DFT results

ZrMnO$_4$ (P2$_1$/c)
functional: DFT-PBEsol
orientationally averaged effective hole mass (harmonic average): 2.329 mₑ
maximum spin magnetic moment on a single atom: 2.616 μ_B

Fe$_5$PtPdNi (Amm2), +1% isotropic strain within the (001) plane
functional: DFT-PBEsol
largest Pt–ligand distance in the first coordination shell: 2.630 angstrom
ε$_⊥$ (normal to the (001) plane): -1.394 %

NbMoCo (Cm)
functional: DFT-PBEsol
volume: 14.4 A^3/atom

LuCuO2 (P63/mmc)
functional: PBEsol+U+D3
volume: 14.3 A^3/atom